[hybrid DFT (HSE06)] Y3AsS2 (Immm), (100) surface, 7.9 Å film: vacuum work function = 2.80 eV
[SG4] CaMgAl (P-62m), (10-10) surface, 20.3 Å film: vacuum work function = 3.01 eV
[r²SCAN+SOC] (010)-oriented SrAg2GaSn surface (Imm2), 9.0 Å thick layer: vacuum work function = 3.65 eV
[r²SCAN+D3(BJ)+SOC] (101)-oriented MgYSc4 surface (P4/mmm), 9.6 Å thick layer: vacuum work function = 3.13 eV
[DFT (PBEsol)] (001)-oriented YZr5Zn6 surface (Immm), 7.1 Å thick layer: vacuum work function = 4.17 eV
[HSE06+D3(BJ)] HfZrNbS6 (P312), two-dimensional (2D) nanosheet, 4-layer slab: vacuum work function = 5.42 eV
[hybrid DFT (HSE06)] (001)-oriented Zr2CoGe surface (P2_1/m), 13.7 Å thick layer: vacuum work function = 2.85 eV
[DFT (LDA)] WReS4, S-site Se (site 3 of 4) in a sheet, 1 in every 24 substituted (remark: doubtful): vacuum work function = 5.89 eV